With HSE06, we obtain for Ir on In's site in bixbyite In2O3 [Ia-3] (charge +3, spin 3/2, on the In site with 6 O at a mean 2.18 Å, about S6 symmetry, nucleus: O with 4 In at 2.09 to 2.29 Å, 4.02 Å from the atom with the most spin, mean of 6 alike) an isotropic ¹⁷O hyperfine coupling a of -2.45 MHz, an axial ¹⁷O hyperfine coupling b (A∥ = a + 2b) of -1.23 MHz, a quadrupole coupling eQVzz/h of ¹⁷O of -1.78 MHz, a field-gradient asymmetry η of 0.28, a net spin on the atom (in its Voronoi cell) of 0.036 electrons and a net s spin on the atom (in its PAW sphere) of 0.001 electrons. Calculations on a Ru vacancy in a stack of amorphous Al2O3 between Ru(0001) electrodes (4.2 Å inside the electrode from interface 1, at a site bonded to 12 Ru, 10.5×10¹³ per cm²) with r²SCAN (remark: one site in one model) yield a shortest distance across the vacancy, Ru-Ru of 2.64 Å. Calculations on Si(Cd) in cadmium telluride with DD-RSH-CAM (remark: spin-orbit coupling matters here, and is left out; a charge may not be stable) yield a transition level above valence band (+2/+1) of 1.19 eV, a transition level below conduction band (+2/+1) of 0.78 eV, a transition level above valence band (+1/0) of 1.33 eV and a transition level below conduction band (+1/0) of 0.64 eV. Calculations on Pb(Si) in zircon-type ZrSiO4 (in the growth that favours it most, with chemical potentials relative to the elements of -1.45 eV for Pb and -7.11 eV for Si) with r²SCAN with HSE06 band edges (remark: not converged with the cell's size; an unsure finite-size correction; not checked against measurements) yield a formation energy with Fermi level at valence band top (charge +3) of 1.30 eV. With HSE06 on r²SCAN+rVV10 geometries, we obtain for polar orthorhombic (Pca21) Hf0.5Zr0.5O2 with Sr on 3.12% of the cation sites and compensating vacancies on 1.56% of the O sites (clamped to the polar phase's (001) plane at +2% biaxial strain, in its own lowest orientation, one quasi-random Zr16Hf15SrO63 cell) (remark: not checked against measurements) a calculated band gap (counting any defect levels) of 5.2 eV. Calculations on one Pd atom on free-standing monolayer 1H-MoSe2 with two neighbouring empty Se columns (at its deepest site) with r²SCAN+rVV10 yield a distance from the sheet's mid-plane of 1.99 Å, a Bader charge of Pd of -0.19 e, a Hirshfeld moment of Pd of 0.00 μB, a net spin moment of 0.0 μB, a shortest Pd-Mo distance of 2.63 Å and a shortest Pd-Se distance of 2.79 Å. With DD-PBE0 on HSE06 geometries, we obtain for the Be(C)–O(C) pair in cubic carbon [Fd-3m, no. 227] (charge -1, spin 1/2, about Cs symmetry, nucleus: C with 4 C at 1.53 to 1.55 Å, 2.32 Å from the atom with the most spin, mean of 2 alike) an isotropic ¹³C hyperfine coupling a of 42.8 MHz, an axial ¹³C hyperfine coupling b (A∥ = a + 2b) of 4.43 MHz and a net spin on the atom (in its Voronoi cell) of 0.038 electrons. Calculations on an isolated Mg adatom at a close-packed step edge of Cu(100) with transition-state theory on PBEsol with r²SCAN+rVV10's prefactor (remark: the same calculation in r2SCAN+rVV10 missed its lab check on barriers) yield a rate per path of hopping on the terrace (25 °C) of 3.4e+07 s⁻¹, a rate per path of hopping on the terrace (100 °C) of 3.6e+08 s⁻¹, a rate per path of hopping on the terrace (250 °C) of 5.2e+09 s⁻¹ and a rate per path of hopping on the terrace (400 °C) of 2.3e+10 s⁻¹. With RPBE, we obtain for a lone indium adatom on bare cubic-phase TaN(100) with a distorted structure (unreacted with the surface) (remark: the same calculation in r2SCAN+rVV10 missed its lab check; a soft, vacancy-free slab, unlike the real crystal) a binding energy against the free atom (positive if bound) of 1.64 eV. Calculations on a C atom (bonded to 3 H and O; one of 3 alike) of intact adsorbed Si(nPr)(OMe)3 on hydroxylated monoclinic HfO2(-111), with 2.3 terminal OH and 2.3 bridging OH per nm² (coverage 0.76 per nm²) with HSE06 ΔSCF on r²SCAN+rVV10 geometries (remark: not checked against measurements) yield a core-level C 1s binding-energy shift (relative to C bonded to 3 H and O in gaseous Si(nPr)(OMe)3, a mean over 3 such atoms) of -0.87 eV. Calculations on a Zr atom (bonded to 4 Cl, and to 2 Ge of the surface) of intact adsorbed ZrCl4 on adsorbate-free (100) surface of Si0.5Ge0.5 with p(2×2)-ordered tilted dimers (coverage 0.82 per nm²) with HSE06 ΔSCF on r²SCAN+rVV10 geometries (remark: not checked against measurements; one random arrangement of the alloy; less sure, as electrons probably drifted into a level that the hole pulls down; less sure for a transition metal in a compound) yield a core-level Zr 3d5/2 binding-energy shift (relative to Zr bonded to 4 Cl in gaseous ZrCl4) of -2.74 eV. With r²SCAN+rVV10, we obtain for an N atom (in C12H29N3Ta; bonded to C and Ta, and to Ti of the surface) of the adsorbed product of the step Ta(NtBu)(NEt2)3 → Ta(NtBu)(NEt2)2* + NEt2* on pristine TiN (100) facet (coverage 0.86 per nm²) (remark: the product may have lower forms) a bond length N-C of 1.47 Å, a bond length N-Ta of 1.88 Å, a bond length N-Ti (to the surface) of 2.30 Å and a height above the adsorbate-free surface's top heavy atom of 2.3 Å.